{"formula": "loss of CF3 from Mg(CF3)2 to give Mg(CF3) in the gas phase", "xc": "ωB97M-V//ωB97X-D3(BJ)", "remark": "not checked against measurements", "bond strength (BDE, 0 K) [eV]": 2.87}
{"formula": "the first transition state in the aqueous cleavage of the Si-O bond of Si(OH)F2-OSiH3 (a cluster model of SiO2) by NH2O⁻", "case": "3 further explicit waters, etchant at 1 mol/L, associative path; at this point: Si-O forms and 2 H transfers", "xc": "ωB97M-V/SMD//B3LYP-D4", "Si-O Wiberg bond order (bond to the leaving group)": 0.66, "intrinsic atomic orbital (IAO) charge on the Si center [e]": 1.92, "IAO-derived partial atomic charge on the O being displaced [e]": -1.03, "Si-O Wiberg bond order (forming bond)": 0.36}